{"compound": "W2Ta2SSe7", "space_group": "P3m1", "method": "DFT-PBE", "N(E) within ~0.4 eV of EF [states/eV per atom]": 0.354}
{"compound": "BaMg₂Bi₂", "space_group": "No. 164", "system": "uniaxially strained by +2.4% along [0001], zero transverse strain", "method": "PET-OMat-S (machine-learned potential)", "softest optical mode frequency at q = 0 (negative if unstable) [cm-1]": 45.57}